Calculated properties

Within HSE12, Ta3ZnC2 in P63/mmc is found to have a near-Fermi-level density of states (DOS, window half-width ≈ 0.4 eV) of 0.273 states/eV per atom.